Computed values

At the DFT-HSE06 level, hydrogen in an interstitial position in BaWTeO$_{5}$F$_{2}$ in P2$_{1}$/c shows a transition level above valence band (+1/0) of 3.51 eV, a transition level below conduction band (+1/0) of 1.02 eV, a transition level above valence band (0/-1) of 4.17 eV and a transition level below conduction band (0/-1) of 0.36 eV. According to DFT-HSE06, manganese on the niobium site in sulvanite copper niobium sulfide has a transition level above valence band (0/-1) of 1.33 eV, a transition level below conduction band (0/-1) of 1.29 eV, a transition level above valence band (-1/-2) of 2.18 eV and a transition level below conduction band (-1/-2) of 0.45 eV.